{"formula": "cassiterite (SnO2)", "case": "Sc-on-Sn substitution (ScSn), charge 0, spin 1/2, about Cs symmetry, nucleus: Sn with 6 O at 2.05 to 2.07 Å, 4.84 Å from the atom with the most spin, mean of 2 alike", "xc": "DD-PBE0 on HSE06 geometries", "remark": "the isotropic part lacks core polarization", "Fermi contact term of the ¹¹⁹Sn hyperfine interaction [MHz]": 18.2, "anisotropic part (A∥ − a)/2 of the ¹¹⁹Sn hyperfine interaction [MHz]": -1.00}